Simulation summary

[DFT-r2SCAN] Ti5Te8 (space group C2/m), (31-2) face: work function = 4.38 eV
[DFT-r2SCAN] Y2ZrN3 (space group P-3m1), (10-12) face: work function = 1.74 eV
[DFT-r2SCAN] Fe3Co7 (space group C2/m), (310) face: work function = 4.46 eV
[DFT-PBEsol] Ti3V2Ge3 (space group P63/mcm), (10-11) surface: work function = 3.78 eV